| formula | space group | system | functional | computed band gap [eV] |
|---|---|---|---|---|
| ErPtBi intermetallic | F-43m | under biaxial strain of +2% in the (001) plane | HSE06 | 0.00 |